| Crystal | Method | Adatom–Co bond length (shortest) at the most stable site [angstrom] | Adsorption height at the most stable site, measured from the clean surface's topmost atom [angstrom] | Bader charge at the most stable site [e] | Hirshfeld spin moment (absolute value) of the adsorbed atom at its global-minimum adsorption site [μ_B] |
|---|---|---|---|---|---|
| single Cu adatom on fcc Co(100) | RPBE | 2.49 | 1.74 | -0.08 | 0.06 |